Q: What does PBEsol give for ordered AlP0.75Sb0.25 (Amm2)?
A: The enthalpy of formation is -0.40 eV atom⁻¹.

Q: What does r²SCAN give for the (1 0 0) face of Sr2FeO3Cl (P4/nmm) (9.7 Å film) (remark: not the ground state)?
A: The N(E) within ~0.2 eV of E_F is 0.119 states/eV per atom and the spin polarization near E_F is -58.77 %.

Task: estimate the PET-OMat-S (machine-learned potential) result for the (1 0 0) face of ordered Hf0.5Ti0.5O2 (P-42_1m) (4.8 Å film).
Answer: surface formation energy 0.82 J/m²

Q: What does LDA give for the (11-20) face of BeGePAs (R3m) (3.8 Å film)?
A: The CBM depth below vacuum is 4.50 eV.

Q: What does PBE+D3(BJ) give for a sheet of ordered InTe0.5Se0.25S0.25 (Pm) (1 layer)?
A: The average nearest-neighbor distance is 2.703 Å, the vertical distance between the top and bottom atoms is 5.524 Å, the lattice parameter along the a axis is 4.122 Å and the b is 7.129 Å.

Q: What does LAK give for the (110) surface of half-Heusler ScAuSn (F-43m) (11.5 Å film)?
A: The vacuum work function is 4.16 eV.

Task: estimate the PET-OMat-S (machine-learned potential) result for the (1 0 1) face of Zr2Si (I4/mcm) (6.2 Å film).
Answer: surface formation energy 1.84 J/m²

Q: What does PBE+D3(BJ) give for neutral O at an interstitial site in ordered In0.75Ga0.25Te (P3m1) (32-atom cell, from the pure elements)?
A: The formation energy E_f is -1.14 eV.

Task: estimate the PBE result for Cd4TeSe3 (P-43m) (remark: doubtful: it includes the strain energy of another functional's geometry).
Answer: energy of mixing ΔE_mix (reference states: CdTe and CdSe, both in space group F-43m) 10.75 meV atom⁻¹

Q: What does PBE give for a substitutional Mo impurity at the Nb site in ordered LiTa0.5Nb0.5O3 (R3) (1 in 4)?
A: The substitution energy is 3.32 eV.

Q: What does PBEsol give for luzonite-type In0.25Ga0.75P?
A: The m_h* (harmonic average over directions) is 0.198 m₀, the Γ-point frequency of the computational cell's topmost phonon branch is 356.9 cm-1 and the energy of mixing ΔE_mix (reference states: GaP and InP, both in space group F-43m) is 21.04 meV atom⁻¹.

Task: estimate the PBE result for the (1 0 0) face of t-HfO2 (5.4 Å film).
Answer: ionization potential 4.81 eV

Q: What does PBEsol give for the (11-20) face of CdSiN2 (R3m) (4.7 Å film)?
A: The ionization potential is 5.21 eV.

Task: estimate the PBEsol+D3 result for the (0 1 0) face of LiC (Immm) (16.9 Å film).
Answer: CBM depth below vacuum 3.49 eV

Task: estimate the PBE result for In2AlGaAsSb3 (Amm2) (remark: doubtful: it includes the strain energy of another functional's geometry).
Answer: energy of mixing ΔE_mix (reference states: In2Ga2AsSb3 and In2Al2AsSb3, both in space group Amm2) 5.949 meV atom⁻¹

Q: What does PET-OMat-S (machine-learned potential) give for Hf3C2N (Immm)?
A: The shear modulus (VRH average) is 178.6 GPa, the Hill Young's modulus E_H is 431.8 GPa, the Γ-point frequency of the computational cell's topmost phonon branch is 635.5 cm-1, the energy of mixing ΔE_mix (reference states: HfN and HfC, both in space group Fm-3m) is -71.92 meV atom⁻¹, the Poisson's ratio ν_H in the Hill approximation is 0.209 and the longitudinal sound speed in the polycrystalline material is 6.120 km/s.

Task: estimate the PBE result for the (0 0 1) face of ordered Mg0.5Zn0.5 (C2/m) (13.8 Å film).
Answer: average nearest-neighbor distance 2.772 Å, slab thickness between the outermost nuclei 12.16 Å and min. internuclear distance 2.669 Å

Q: What does PBEsol give for a neutral O vacancy (site 4 of 4) in WRu3O8 (Pmmm) (24-atom cell) (remark: doubtful: the cells may differ in a second way, such as a distortion that only some of them made, so their differences needn't come from the stated change)?
A: The N(E) within ~0.4 eV of E_F is 0.752 states/eV per atom.

Task: estimate the PET-OMat-S (machine-learned potential) result for Mg4Ni3 (C2/m).
Answer: enthalpy of formation -0.06 eV atom⁻¹

Task: estimate the PBEsol result for the (1 1 1) face of NdPt3 (Pm-3m) (4.7 Å film) (remark: doubtful).
Answer: N(E) within ~0.2 eV of E_F 1.699 states/eV per atom and spin polarization near E_F 46.54 %

Task: estimate the r²SCAN result for the (10-10) face of NbAl5 (P6_322) (4.3 Å film).
Answer: surface formation energy 1.83 J/m²

Q: What does r²SCAN give for a (110) film of AgGaS2 (about 8 Å thick (on the ordered crystal's own axes))?
A: The computed lowest direct band-gap energy E_dir is 2.163 eV.

Q: What does LDA give for a sheet of GeAsSe (Pnna) (1 layer)?
A: The ionization potential is 5.64 eV.

Task: estimate the LDA result for a sheet of 2H-SnS2 (P-3m1) (2 layers).
Answer: computed E_gap 1.34 eV
Experiment gives SnS2 (P-3m1) a band gap of 2.27 eV (monolayer).

Q: What does PET-OMat-S (machine-learned potential) give for a neutral Na vacancy in Cs2NaAsO4 (P2_1/m) (32-atom cell, from the pure elements)?
A: The formation energy E_f is 3.41 eV.

Q: What does HSE06 give for a sheet of SbVTe2Se2 (remark: doubtful: this k-mesh is coarse for a metal)?
A: The vacuum work function is 5.22 eV.

Q: What does PET-OMat-S (machine-learned potential) give for Nb2VSn (Ama2)?
A: The softest optical mode frequency at q = 0 (negative if unstable) is 82.91 cm-1.

Task: estimate the PBEsol result for the (1 0 0) face of HfZr5Au2Ag (Fmm2) (9.2 Å film).
Answer: surface formation energy 1.86 J/m²

Task: estimate the PBE result for a (100) film of Ga2Al2P3Cl3 (about 10 Å thick (on the ordered crystal's own axes), with Sb for the outermost P).
Answer: ionization potential 5.05 eV

Q: What does PBEsol give for K4AgAuSb2 (C2/m)?
A: The volume per atom is 32.9 Å^3/atom.

Task: estimate the GFN1-xTB (tight binding) result for a neutral Nb-on-Mo antisite (site 1 of 2) in NbWMo2S8 (Pmm2) (24-atom cell).
Answer: N(E) within ~0.4 eV of E_F 0.483 states/eV per atom

Q: What does PBEsol give for a substitutional As impurity at the Si site (next to 2 Si and 4 Ti) in ordered Hf0.25Ti0.75Si2 (C2) (1 in 24)?
A: The N(E) within ~0.4 eV of E_F is 0.329 states/eV per atom.